DFT results

Compound  Symmetry  Case  Theory  Remark  Result
PbCu2TiS4  I222  at 3 GPa  DFT-HSE06  -  theoretical smallest direct gap 1.063 eV
monoclinic Sr2Si3O8  C2/m, no. 12  -  DFT-r2SCAN  -  electron band mass 0.47 m_e
tetragonal RhNi3Cu4  I4/mmm, no. 139  -  MACE-MPA-0 (machine-learned potential)  -  bulk elastic modulus 158 GPa
triclinic C9H5N  P-1, no. 2  0.5 GPa  DSH  doubtful: the k-mesh, or the interpolation on it, may be too coarse  theoretical smallest direct gap 4.910 eV